First-principles data

r2SCAN molecular dynamics predicts that one impact of a neutral 5 eV F atom on amorphous SiO₂ (1.4 free OH nm⁻²) (incident along the normal, aimed at a point 0.1 Å from the highest Si atom, on a line that passes 1.28 Å from O at the top and 1.96 Å from H 0.1 Å above the top, slab at 0 K) (remark: not checked against measurements; the total energy wasn't well conserved; one trajectory, not a mean; a learned potential made the glass) has a kinetic energy of the OH ejected from the front of 0.31 eV and a rotational and vibrational kinetic energy of the OH ejected from the front (as it comes clear) of 0.01 eV.